Simulation summary

## otherwise unpassivated Si(001)-2×1 surface, band of the scissor of SiH2 bonded to Ge and Si (one mode per cell) at the reacting site before the step SiH2* → SiH* + H* (bridging neighbouring atoms of two dimers in one row (Si and Ge)), cell area 2.4 nm²
r2SCAN+rVV10 results
remark: not checked against measurements; this method's intensities are noisy on Si and Ge, and weak ones by twofold or more
out-of-plane IR intensity per cell: 37 km/mol

## α-cristobalite SiO2(101) surface with 4.9 single silanol groups per nm², band of the O-H stretch of hydrogen-bonded OH bonded to Si (the higher in wavenumber of 2 such; one mode per cell) at the reacting site after the step O-H* + SiMe2(NMe2)2 → O-SiMe(NMe2)2* + CH4, cell area 1.6 nm²
DFT (PBEsol) results
remark: not checked against measurements; the product may have lower forms
out-of-plane IR intensity per cell: 0.5 km/mol